Simulation summary

ωB97M-V//ωB97X-D3(BJ) predicts that the gas-phase dissociative ionization e⁻ + NiCl2(NHMe2) → NiCl2 + HNMe2⁺ + 2 e⁻ (remark: not checked against measurements) has a thermochemical threshold energy at 0 K of 9.61 eV.